Formula  Case  Theory  Remark  Result
amorphous phase of In-Ga-Zn-O with 3:1:2 cation stoichiometry  O atom (bonded to 4 In; 3.60 Å from the defect) at interstitial H (charge -1; as H on metal; nearest metals In at 1.9 Å, In at 2.0 Å, Zn at 2.3 Å, Zn at 2.8 Å and In at 3.2 Å)  LAK on r²SCAN geometries  such values missed their lab check; a learned potential made the glass; usually not the lowest form at this charge  quadrupole coupling C_Q of ¹⁷O -1.96 MHz
amorphous Ga-Zn mixed oxide with a molar Ga-to-Zn ratio of 5:1  O atom (bonded to 2 Ga; to 2 Ga and 1 Zn without the defect; 1.48 Å from the defect) at interstitial H (charge -1; as a hydroxyl; nearest metals Zn at 2.5 Å, Ga at 2.5 Å, Ga at 2.6 Å, Ga at 2.6 Å and Ga at 2.8 Å)  LAK on r²SCAN geometries  such values missed their lab check; a learned potential made the glass; metals trap two of the electrons  quadrupole coupling C_Q of ¹⁷O -4.96 MHz
a-InGaZnO4 (low density, 5.53 g/cc)  O atom (bonded to 2 In and 1 Zn; 3.91 Å from the defect) at interstitial H (charge +1; as a hydroxyl; nearest metals In at 2.5 Å, In at 2.6 Å, Ga at 2.9 Å, In at 3.2 Å and In at 3.5 Å)  HSE06 on r²SCAN geometries  such values missed their lab check; a learned potential made the glass; the sign means little, as η is near 1  quadrupole coupling C_Q of ¹⁷O 3.14 MHz
amorphous In-Ga mixed oxide with a molar In-to-Ga ratio of 1:5  O atom (bonded to 1 In and 3 Ga at 1.86 to 2.40 Å), no defects, quench #7  HSE06 on r²SCAN geometries  such values missed their lab check; a learned potential made the glass; the sign means little, as η is near 1  quadrupole coupling C_Q of ¹⁷O 2.56 MHz
amorphous In-Ga mixed oxide with a molar In-to-Ga ratio of 1:2  O atom (bonded to 1 In and 2 Ga; to 2 In and 2 Ga without the defect; 3.12 Å from the defect) at interstitial H (charge +1; as a hydroxyl; nearest metals Ga at 2.3 Å, In at 2.7 Å, Ga at 3.1 Å, In at 3.3 Å and Ga at 3.3 Å)  r²SCAN  such values missed their lab check; a learned potential made the glass  quadrupole coupling C_Q of ¹⁷O 3.24 MHz; field-gradient asymmetry η 0.12
amorphous In-Zn mixed oxide with a molar In-to-Zn ratio of 1:1  O atom (bonded to 2 In and 2 Zn; 2.71 Å from the defect) at an O vacancy with one H 3.6 Å away (charge -1; as H on metal; the missing O was bonded to 1 In and 3 Zn; the metals nearest to the vacant site are In at 2.0 Å, Zn at 2.1 Å, In at 2.4 Å, In at 2.6 Å and Zn at 3.1 Å)  LAK on r²SCAN geometries  such values missed their lab check; a learned potential made the glass; it may ionize in a larger cell; metals trap two of the electrons, and in HSE06 such forms are almost never as stable as charge +1  quadrupole coupling C_Q of ¹⁷O 3.57 MHz
amorphous phase of In-Ga-Zn-O with 1:3:6 cation stoichiometry  O atom (bonded to 1 In, 1 Ga and 1 Zn; 1.65 Å from the defect) at interstitial H (charge -1; as a hydroxyl; nearest metals Zn at 2.4 Å, In at 2.6 Å, Ga at 2.6 Å, Ga at 2.6 Å and Zn at 2.7 Å)  HSE06 on r²SCAN geometries  such values missed their lab check; a learned potential made the glass; metals trap two of the electrons, and in HSE06 such forms are almost never as stable as charge +1  quadrupole coupling C_Q of ¹⁷O 4.11 MHz
amorphous phase of In-Ga-Zn-O with 10:1:1 cation stoichiometry  O atom (bonded to 2 In and 1 Ga; 3.05 Å from the defect) at an O vacancy (charge 0; the missing O was bonded to 2 Ga and 1 Zn; nearest metals Ga at 1.5 Å, Ga at 1.7 Å, Zn at 2.1 Å, Ga at 3.2 Å and In at 3.5 Å)  r²SCAN  such values missed their lab check; a learned potential made the glass; it may ionize in a larger cell  quadrupole coupling C_Q of ¹⁷O 3.94 MHz; field-gradient asymmetry η 0.14
amorphous phase of In-Ga-Zn-O with 2:3:1 cation stoichiometry  O atom (bonded to 2 Ga and 1 Zn; 3.76 Å from the defect) at interstitial H (charge -1; as a hydroxyl; nearest metals Zn at 2.3 Å, Zn at 2.4 Å, In at 2.6 Å, Ga at 2.6 Å and Ga at 2.7 Å)  LAK on r²SCAN geometries  such values missed their lab check; a learned potential made the glass; metals trap two of the electrons, and in HSE06 such forms are almost never as stable as charge +1; includes a lasting rearrangement of the glass; the sign means little, as η is near 1  quadrupole coupling C_Q of ¹⁷O 5.83 MHz
amorphous Ga-Zn oxide (Ga:Zn = 1:1)  O atom (bonded to 2 Ga and 1 Zn; to 2 Ga and 2 Zn without the defect; 2.70 Å from the defect) at an O vacancy (charge +2; the missing O was bonded to 2 Ga and 1 Zn; nearest metals Ga at 2.0 Å, Ga at 2.4 Å, Zn at 2.7 Å, Ga at 3.5 Å and Ga at 3.7 Å)  r²SCAN  such values missed their lab check; a learned potential made the glass  quadrupole coupling C_Q of ¹⁷O 5.01 MHz; field-gradient asymmetry η 0.80
amorphous In-Zn oxide (In:Zn = 5:1)  O atom (bonded to 3 In at 2.05 to 2.13 Å), defect-free, quenched sample 3  r²SCAN  such values missed their lab check; a learned potential made the glass  quadrupole coupling C_Q of ¹⁷O 3.89 MHz; field-gradient asymmetry η 0.58
amorphous phase of In-Ga-Zn-O with 1:4:1 cation stoichiometry  O atom (bonded to 3 Ga and 1 Zn; to 2 Ga and 1 Zn without the defect; 3.21 Å from the defect) at interstitial H (charge +1; as a hydroxyl; nearest metals Ga at 2.3 Å, Ga at 2.4 Å, Ga at 2.7 Å, Ga at 3.0 Å and Ga at 3.0 Å)  r²SCAN  such values missed their lab check; a learned potential made the glass  quadrupole coupling C_Q of ¹⁷O -3.42 MHz; field-gradient asymmetry η 0.33
amorphous phase of In-Ga-Zn-O with 1:2:1 cation stoichiometry  O atom (bonded to 2 Ga and 1 Zn at 1.81 to 2.01 Å), no defects, quench #6  r²SCAN  such values missed their lab check; a learned potential made the glass  quadrupole coupling C_Q of ¹⁷O 5.24 MHz; field-gradient asymmetry η 0.70
amorphous In-Ga mixed oxide with a molar In-to-Ga ratio of 2:1  O atom (bonded to 1 In and 2 Ga; 2.70 Å from the defect) at an O vacancy holding two H (charge 0; as two H on metals; the missing O was bonded to 2 In and 2 Ga; nearest metals In at 1.9 Å, Ga at 2.1 Å, In at 2.1 Å, Ga at 2.9 Å and Ga at 3.4 Å)  HSE06 on r²SCAN geometries  such values missed their lab check; a learned potential made the glass; includes a lasting rearrangement of the glass  quadrupole coupling C_Q of ¹⁷O -4.74 MHz
amorphous Ga-Zn mixed oxide with a molar Ga-to-Zn ratio of 2:1  O atom (bonded to 2 Ga and 1 Zn at 1.84 to 1.97 Å), no defects, quench #5  HSE06 on r²SCAN geometries  such values missed their lab check; a learned potential made the glass  quadrupole coupling C_Q of ¹⁷O 5.51 MHz
amorphous In-Zn oxide (In:Zn = 1:5)  O atom (bonded to 1 In and 3 Zn; 3.36 Å from the defect) at interstitial H (charge +1; as a hydroxyl; nearest metals Zn at 2.4 Å, Zn at 2.5 Å, Zn at 2.5 Å, Zn at 2.6 Å and In at 2.7 Å)  HSE06 on r²SCAN geometries  such values missed their lab check; a learned potential made the glass  quadrupole coupling C_Q of ¹⁷O 2.33 MHz
amorphous Ga-Zn mixed oxide with a molar Ga-to-Zn ratio of 1:2  O atom (bonded to 4 Zn; 2.83 Å from the defect) at an O vacancy holding one H (charge -1; as H on metal; the missing O was bonded to 4 Zn; nearest metals Zn at 1.8 Å, Zn at 1.8 Å, Zn at 2.0 Å, Zn at 2.2 Å and Ga at 3.1 Å)  r²SCAN  such values missed their lab check; a learned potential made the glass; it may ionize in a larger cell; metals trap two of the electrons, and in HSE06 such forms are almost never as stable as charge +1  quadrupole coupling C_Q of ¹⁷O 2.58 MHz; field-gradient asymmetry η 0.18
amorphous Ga2O3  O atom (bonded to 3 Ga; 2.91 Å from the defect) at interstitial H (charge +1; as a hydroxyl; nearest metals Ga at 2.4 Å, Ga at 2.5 Å, Ga at 3.0 Å, Ga at 3.1 Å and Ga at 3.2 Å)  HSE06 on r²SCAN geometries  such values missed their lab check; a learned potential made the glass  quadrupole coupling C_Q of ¹⁷O 6.09 MHz
amorphous In-Ga-Zn oxide (In:Ga:Zn = 2:1:1)  O atom (bonded to 1 Ga and 3 Zn; 2.90 Å from the defect) at an O vacancy holding one H (charge -1; as H on metal; the missing O was bonded to 1 In, 1 Ga and 1 Zn; nearest metals Zn at 1.5 Å, Ga at 1.8 Å, In at 2.0 Å, Ga at 2.7 Å and Zn at 3.5 Å)  r²SCAN  such values missed their lab check; a learned potential made the glass; the structure isn't a minimum in HSE06; it may ionize in a larger cell; metals trap two of the electrons, and in HSE06 such forms are almost never as stable as charge +1  quadrupole coupling C_Q of ¹⁷O 3.02 MHz; field-gradient asymmetry η 0.12
amorphous In-Zn oxide (In:Zn = 1:2)  O atom (bonded to 5 Zn at 1.93 to 2.16 Å), defect-free, quenched sample 4  r²SCAN  such values missed their lab check; a learned potential made the glass  quadrupole coupling C_Q of ¹⁷O 2.95 MHz; field-gradient asymmetry η 0.46
amorphous In-Ga-Zn oxide (In:Ga:Zn = 4:1:1)  O atom (bonded to 4 In; 3.26 Å from the defect) at an O vacancy (charge 0; the missing O was bonded to 3 In and 1 Zn; nearest metals In at 1.9 Å, In at 2.2 Å, Zn at 2.5 Å, In at 2.6 Å and Ga at 3.2 Å)  r²SCAN  such values missed their lab check; a learned potential made the glass  quadrupole coupling C_Q of ¹⁷O 2.23 MHz; field-gradient asymmetry η 0.72
amorphous In-Zn oxide (In:Zn = 1:3)  O atom (bonded to 1 In and 3 Zn; 3.60 Å from the defect) at an O vacancy holding one H (charge -1; as H on metal; the missing O was bonded to 1 In and 3 Zn; nearest metals In at 1.7 Å, Zn at 1.9 Å, Zn at 2.0 Å, Zn at 2.2 Å and Zn at 3.1 Å)  r²SCAN  such values missed their lab check; a learned potential made the glass; it may ionize in a larger cell; metals trap two of the electrons, and in HSE06 such forms are almost never as stable as charge +1  quadrupole coupling C_Q of ¹⁷O 4.41 MHz; field-gradient asymmetry η 0.20
amorphous phase of In-Ga-Zn-O with 3:1:1 cation stoichiometry  O atom (bonded to 2 In, 1 Ga and 1 Zn; 3.65 Å from the defect) at interstitial H (charge +1; as a hydroxyl; nearest metals In at 2.6 Å, In at 2.6 Å, In at 2.6 Å, Ga at 2.7 Å and In at 2.8 Å)  r²SCAN  such values missed their lab check; a learned potential made the glass; includes a lasting rearrangement of the glass  quadrupole coupling C_Q of ¹⁷O 2.24 MHz; field-gradient asymmetry η 0.37
amorphous In-Ga-Zn oxide (In:Ga:Zn = 2:1:3)  O atom (bonded to 2 In, 1 Ga and 1 Zn; 3.33 Å from the defect) at interstitial H (charge +1; as a hydroxyl; nearest metals Zn at 2.4 Å, Zn at 2.4 Å, In at 2.5 Å, In at 2.6 Å and In at 2.7 Å)  r²SCAN  such values missed their lab check; a learned potential made the glass  quadrupole coupling C_Q of ¹⁷O 3.13 MHz; field-gradient asymmetry η 0.52
amorphous phase of In-Ga-Zn-O with 5:1:6 cation stoichiometry  O atom (bonded to 1 In, 1 Ga and 1 Zn; 3.04 Å from the defect) at interstitial H (charge +1; as a hydroxyl; nearest metals Zn at 2.4 Å, Ga at 2.6 Å, Zn at 2.6 Å, Zn at 2.7 Å and In at 2.8 Å)  r²SCAN  such values missed their lab check; a learned potential made the glass  quadrupole coupling C_Q of ¹⁷O 4.86 MHz; field-gradient asymmetry η 0.12
amorphous phase of In-Ga-Zn-O with 1:1:2 cation stoichiometry  O atom (bonded to 1 Ga and 2 Zn; 3.20 Å from the defect) at interstitial H (charge -1; as a hydroxyl; nearest metals Zn at 2.5 Å, Zn at 2.6 Å, Zn at 2.6 Å, Zn at 2.6 Å and In at 2.7 Å)  HSE06 on r²SCAN geometries  such values missed their lab check; a learned potential made the glass; it may ionize in a larger cell; metals trap two of the electrons, and in HSE06 such forms are almost never as stable as charge +1; includes a lasting rearrangement of the glass  quadrupole coupling C_Q of ¹⁷O -4.39 MHz
glassy In2O3  O atom (bonded to 4 In; 2.65 Å from the defect) at interstitial H (charge -1; as H on metal; nearest metals In at 1.9 Å, In at 2.0 Å, In at 2.8 Å, In at 3.0 Å and In at 3.3 Å)  r²SCAN  such values missed their lab check; a learned potential made the glass; usually not the lowest form at this charge  quadrupole coupling C_Q of ¹⁷O 2.49 MHz; field-gradient asymmetry η 0.12
amorphous In-Ga oxide (In:Ga = 3:1)  O atom (bonded to 3 In at 2.00 to 2.22 Å), defect-free, quenched sample 5  HSE06 on r²SCAN geometries  such values missed their lab check; a learned potential made the glass  quadrupole coupling C_Q of ¹⁷O 5.30 MHz
amorphous In-Ga-Zn oxide (In:Ga:Zn = 2:1:2)  O atom (bonded to 3 In; 2.09 Å from the defect) at interstitial H (charge +1; as a hydroxyl; nearest metals Zn at 2.5 Å, Zn at 2.6 Å, In at 2.8 Å, In at 2.8 Å and In at 3.2 Å)  HSE06 on r²SCAN geometries  such values missed their lab check; a learned potential made the glass; includes a lasting rearrangement of the glass  quadrupole coupling C_Q of ¹⁷O 4.34 MHz
amorphous Ga-Zn oxide (Ga:Zn = 1:5)  O atom (bonded to 4 Zn at 1.98 to 2.05 Å), defect-free, quenched sample 6  HSE06 on r²SCAN geometries  such values missed their lab check; a learned potential made the glass  quadrupole coupling C_Q of ¹⁷O 1.87 MHz
amorphous In-Ga oxide (In:Ga = 1:1)  O atom (bonded to 4 Ga; 3.18 Å from the defect) at an O vacancy (charge +2; the missing O was bonded to 1 In and 2 Ga; nearest metals In at 2.4 Å, Ga at 2.9 Å, In at 3.3 Å, Ga at 3.4 Å and Ga at 3.5 Å)  HSE06 on r²SCAN geometries  such values missed their lab check; a learned potential made the glass; includes a lasting rearrangement of the glass  quadrupole coupling C_Q of ¹⁷O -3.91 MHz
amorphous In-Ga-Zn oxide (In:Ga:Zn = 1:1:4)  O atom (bonded to 1 Ga and 3 Zn at 1.84 to 2.48 Å), defect-free, quenched sample 6  r²SCAN  such values missed their lab check; a learned potential made the glass; the sign means little, as η is near 1  quadrupole coupling C_Q of ¹⁷O 3.35 MHz; field-gradient asymmetry η 0.91